Simulation summary

With LDA, we obtain for rhombohedral Nb2CN (space group No. 166) (+3.6% biaxial strain in the (0001) plane, other dimensions held) a mean nearest-neighbor separation of 2.238 Å, a minimum distance from Nb to its nearest neighbors of 2.229 Å and a longest Nb bond length in the first coordination shell of 2.269 Å.